{"formula": "amorphous InGaZnO4 with a low mass density of 5.24 g cm⁻³", "case": "Zn atom (bonded to 5 O; 3.96 Å from the defect) at interstitial H (charge -1; as H on metal; nearest metals Ga at 1.6 Å, Ga at 2.5 Å, In at 2.7 Å, Ga at 3.2 Å and Ga at 3.8 Å)", "xc": "LAK on r2SCAN geometries", "remark": "such values missed their lab check; a learned potential made the glass; usually not the lowest form at this charge", "C_Q(⁶⁷Zn) [MHz]": 16.7}
{"formula": "a-InGaZnO (In:Ga:Zn = 1:3:2)", "case": "Zn atom (bonded to 4 O; to 5 O without the defect; 2.53 Å from the defect) at an O vacancy (charge +2; the missing O was bonded to 2 In, 1 Ga and 1 Zn; nearest metals Ga at 2.1 Å, In at 2.3 Å, Zn at 2.5 Å, In at 2.7 Å and Ga at 3.6 Å)", "xc": "LAK on r2SCAN geometries", "remark": "such values missed their lab check; a learned potential made the glass; includes a lasting rearrangement of the glass", "C_Q(⁶⁷Zn) [MHz]": 31.1}
{"formula": "amorphous gallium-zinc oxide (1:2 Ga:Zn)", "case": "Zn atom (bonded to 4 O; 3.27 Å from the defect) at an O vacancy holding one H (charge -1; as H on metal; the missing O was bonded to 4 Zn; nearest metals Zn at 1.6 Å, Zn at 1.8 Å, Zn at 1.9 Å, Zn at 2.1 Å and Zn at 2.9 Å)", "xc": "HSE06 on r2SCAN geometries", "remark": "such values missed their lab check; a learned potential made the glass; it may ionize in a larger cell; metals trap two of the electrons, and in HSE06 such forms are almost never as stable as charge +1", "C_Q(⁶⁷Zn) [MHz]": -8.3}
{"formula": "amorphous In-Ga-Zn oxide (In:Ga:Zn = 1:3:6)", "case": "Zn atom (with a share of the trapped electrons; neighbours O at 1.90, 1.95 and 2.03 Å; nearest metal Zn at 2.58 Å; 2.61 Å from the defect) at an O vacancy holding one H (charge -1; as H on metal; the missing O was bonded to 2 Ga and 2 Zn; nearest metals Ga at 1.8 Å, Ga at 2.2 Å, Zn at 2.4 Å, Zn at 2.6 Å and Zn at 2.9 Å)", "xc": "r²SCAN", "remark": "such values missed their lab check; a learned potential made the glass; metals trap two of the electrons, and in HSE06 such forms are almost never as stable as charge +1", "C_Q(⁶⁷Zn) [MHz]": 24.2, "quadrupolar asymmetry parameter ηQ": 0.38}
{"formula": "amorphous Ga-Zn oxide (Ga:Zn = 1:5)", "case": "Zn atom (bonded to 4 O; 2.52 Å from the defect) at interstitial H (charge +1; as a hydroxyl; nearest metals Zn at 2.4 Å, Zn at 2.5 Å, Zn at 2.5 Å, Zn at 2.6 Å and Zn at 2.6 Å)", "xc": "r²SCAN", "remark": "such values missed their lab check; a learned potential made the glass; the sign means little, as η is near 1", "C_Q(⁶⁷Zn) [MHz]": -25.1, "quadrupolar asymmetry parameter ηQ": 0.93}
{"formula": "amorphous In-Ga-Zn oxide (In:Ga:Zn = 1:1:2)", "case": "Zn atom (bonded to 4 O at 1.97 to 2.08 Å), defect-free, quenched sample 4", "xc": "r²SCAN", "remark": "such values missed their lab check; a learned potential made the glass", "C_Q(⁶⁷Zn) [MHz]": -18.3, "quadrupolar asymmetry parameter ηQ": 0.66}
{"formula": "amorphous indium-zinc oxide (1:2 In:Zn)", "case": "Zn atom (bonded to 4 O; 2.82 Å from the defect) at interstitial H (charge -1; as a hydroxyl; nearest metals In at 2.6 Å, Zn at 2.7 Å, In at 2.8 Å, Zn at 2.8 Å and Zn at 2.9 Å)", "xc": "r²SCAN", "remark": "such values missed their lab check; a learned potential made the glass; metals trap two of the electrons, and in HSE06 such forms are almost never as stable as charge +1; includes a lasting rearrangement of the glass", "C_Q(⁶⁷Zn) [MHz]": 14.4, "quadrupolar asymmetry parameter ηQ": 0.23}
{"formula": "amorphous In-Ga-Zn oxide (In:Ga:Zn = 2:1:1)", "case": "Zn atom (bonded to 5 O; 3.29 Å from the defect) at interstitial H (charge -1; as H on metal; nearest metals In at 1.9 Å, In at 1.9 Å, In at 2.9 Å, Zn at 3.3 Å and Ga at 3.4 Å)", "xc": "r²SCAN", "remark": "such values missed their lab check; a learned potential made the glass; usually not the lowest form at this charge", "C_Q(⁶⁷Zn) [MHz]": -22.2, "quadrupolar asymmetry parameter ηQ": 0.41}